formula & symmetry & case & functional & remark & result \\
\hline
Si (elemental silicon) & - & Bi-Au pair (Bi_{Si}–Au_{Si}), charge +1, spin 3/2, about C3v symmetry, nucleus: Si with 4 Si at 2.34 to 2.36 Å, 3.91 Å from the atom with the most spin, mean of 6 alike & DD-PBE0 on HSE06 geometries & the ground state is unsure & spin density integrated over the atom's Voronoi cell 0.039 electrons \\
HfZrO4 (hafnium zirconate) & Pc & Y-La pair (Y_{Zr}–La_{Zr}), polar orthorhombic phase, Hf and Zr in alternate (001) planes, charge -1, spin 1/2, about C1 symmetry, nucleus: Y with 8 O at 2.14 to 2.92 Å, part of the defect, 2.23 Å from the atom with the most spin & PBEsol on HSE06 geometries & this charge is never the stable one & spin density integrated over the atom's Voronoi cell -0.004 electrons \\
4H-carborundum & - & Ge-Al pair (Ge_{Si}–Al_{Si}), 4H polytype, charge 0, spin 1/2, on the hexagonal site of Si and the hexagonal site of Si, about C1 symmetry, nucleus: Si with 4 C at 1.88 to 1.89 Å, 7.88 Å from the atom with the most spin & DD-PBE0 on HSE06 geometries & probably depends on the cell's size & spin density integrated over the atom's Voronoi cell 0.006 electrons \\
cubic yttrium sesquioxide & Ia-3 & F-F pair (F_{O}–F_{O}), charge -1, spin 1/2, about C1 symmetry, nucleus: F with 4 Y at 2.33 to 2.42 Å, 1 F at 2.49 Å and 4 O at 2.58 to 2.65 Å, part of the defect, 4.5 Å from the atom with the most spin & HSE06 & - & spin density integrated over the atom's Voronoi cell 0.000 electrons \\
alpha-aluminum(III) oxide & R-3c & Tc at the Al position, charge +2, spin 1, about C1 symmetry, nucleus: O with 1 Tc at 1.87 Å and 3 Al at 1.91 to 2.11 Å, 1.87 Å from the atom with the most spin & r2SCAN on HSE06 geometries & - & spin density integrated over the atom's Voronoi cell 0.082 electrons \\
AlN (aluminium nitride) & - & vacancy-Y pair (V_{Al}–Y_{Al}), charge -1, spin 1, about Cs symmetry, nucleus: Al with 4 N at 1.87 to 1.89 Å, 1.88 Å from the atom with the most spin, mean of 2 alike & DD-PBE0 on HSE06 geometries & - & spin density integrated over the atom's Voronoi cell 0.005 electrons \\
monoclinic HfO2 & P21/c & Tc on Hf's site, charge +1, spin 1, about C1 symmetry, nucleus: Hf with 7 O at 2.03 to 2.24 Å, 3.41 Å from the atom with the most spin & PBEsol on HSE06 geometries & - & spin density integrated over the atom's Voronoi cell 0.006 electrons \\
beta-trisilicon tetranitride & - & Mg-C pair (Mg_{Si}–C_{N}), charge 0, spin 1/2, on the N site with 3 Si at a mean 1.73 Å, about C1 symmetry, nucleus: Si with 4 N at 1.63 to 1.99 Å, 2.9 Å from the atom with the most spin & DD-PBE0 on HSE06 geometries & - & spin density integrated over the atom's Voronoi cell 0.020 electrons \\
monoclinic ZrO2 & P21/c & Hf on Zr's site next to N on O's site, charge 0, spin 1/2, on the O site with 3 Zr at a mean 2.09 Å, about C1 symmetry, nucleus: Hf with 6 O at 2.04 to 2.24 Å and 1 N at 2.11 Å, part of the defect, 2.11 Å from the atom with the most spin & PBEsol on HSE06 geometries & this charge is never the stable one & spin density integrated over the atom's Voronoi cell -0.002 electrons \\
A-lanthanum sesquioxide & - & Cu at the La position, charge +1, spin 1/2, about C1 symmetry, nucleus: La with 7 O at 2.33 to 2.81 Å, 2.81 Å from the atom with the most spin & PBEsol on HSE06 geometries & a lower, rearranged state exists & spin density integrated over the atom's Voronoi cell -0.005 electrons \\
wurtzite GaN & P63mc & Sc on Ga's site next to a vacancy of Ga, charge 0, spin 3/2, about Cs symmetry, nucleus: Sc with 4 N at 1.99 to 2.11 Å, part of the defect, 4.63 Å from the atom with the most spin & PBEsol on HSE06 geometries & - & spin density integrated over the atom's Voronoi cell 0.009 electrons \\
MgO & Fm-3m & Re on Mg's site, charge +1, spin 1, about D4h symmetry, nucleus: Mg with 6 O at 2.06 to 2.15 Å, 3.02 Å from the atom with the most spin, mean of 8 alike & r2SCAN on HSE06 geometries & - & spin density integrated over the atom's Voronoi cell 0.003 electrons \\
InP (indium monophosphide) & - & vacancy-Mg pair (V_{P}–Mg_{In}), charge +1, spin 1/2, about C3v symmetry, nucleus: P with 4 In at 2.52 to 2.59 Å, 2.52 Å from the atom with the most spin, mean of 6 alike & HSE06 & this charge is never the stable one & spin density integrated over the atom's Voronoi cell 0.017 electrons; site-projected net spin of s character (PAW sphere) 0.001 electrons; spin-up minus spin-down p occupation in the atom's PAW sphere 0.007 electrons; N_d↑ − N_d↓ in the atom's PAW sphere 0.001 electrons \\
rutile SnO2 & P42/mnm & Hg on Sn's site, charge 0, spin 1, about D2h symmetry, nucleus: Sn with 6 O at 2.04 to 2.07 Å, 3.75 Å from the atom with the most spin, mean of 4 alike & r2SCAN on HSE06 geometries & - & spin density integrated over the atom's Voronoi cell 0.001 electrons \\
tetragonal strontium titanium trioxide & - & W at the Ti position, charge +1, spin 1/2, about C1 symmetry, nucleus: W with 6 O at 1.88 to 1.97 Å, part of the defect and with the most spin & DD-PBE0 on HSE06 geometries & some of the distortion may be the host's own & spin density integrated over the atom's Voronoi cell 0.359 electrons \\
zinc-blende SiGe & F-43m & Au on Si's site, an ordered alloy, charge +1, spin 1, about C1 symmetry, nucleus: Si with 4 Ge at 2.38 to 2.40 Å, 3.99 Å from the atom with the most spin & r2SCAN on HSE06 geometries & the ground state is unsure & spin density integrated over the atom's Voronoi cell 0.036 electrons \\
orthorhombic Si2N2O (disilicon dinitride oxide) & Cmc21 & P-Al pair (P_{Si}–Al_{Si}), charge -1, spin 1/2, about C1 symmetry, nucleus: Si with 1 O at 1.62 Å and 3 N at 1.71 to 1.73 Å, 2.98 Å from the atom with the most spin & HSE06 & this charge is never the stable one & spin density integrated over the atom's Voronoi cell 0.008 electrons; site-projected net spin of s character (PAW sphere) 0.002 electrons; spin-up minus spin-down p occupation in the atom's PAW sphere 0.003 electrons; N_d↑ − N_d↓ in the atom's PAW sphere 0.001 electrons \\
GaAs (gallium monoarsenide) & - & Si-O pair (Si_{Ga}–O_{As}), charge -1, spin 1/2, about Cs symmetry, nucleus: Ga with 4 As at 2.46 to 2.48 Å, 4.48 Å from the atom with the most spin, mean of 2 alike & r2SCAN on HSE06 geometries & this charge is never the stable one & spin density integrated over the atom's Voronoi cell 0.029 electrons \\
zinc-blende boron nitride & - & vacancy-Si pair (V_{B}–Si_{B}), charge -1, spin 1/2, about Cs symmetry, nucleus: Si with 4 N at 1.62 to 1.74 Å, part of the defect, 3.97 Å from the atom with the most spin & HSE06 & - & spin density integrated over the atom's Voronoi cell 0.004 electrons; spin-up minus spin-down p occupation in the atom's PAW sphere 0.001 electrons; N_d↑ − N_d↓ in the atom's PAW sphere 0.002 electrons \\
α-quartz germanium(IV) oxide & - & Y at the Ge position, charge 0, spin 1/2, about C1 symmetry, nucleus: Y with 6 O at 2.04 to 3.05 Å, part of the defect, 2.48 Å from the atom with the most spin & DD-PBE0 on HSE06 geometries & a lower, rearranged state exists & spin density integrated over the atom's Voronoi cell -0.006 electrons \\